First-principles data

compound	space group	system	functional	remark	E_rel (reference: R3 ordering, 100% unlike pairs) [meV/atom]
Sc2InGaO6	R3	R3 order with 62% unlike pairs	PW91	doubtful: it includes the strain energy of another functional's geometry	-0.981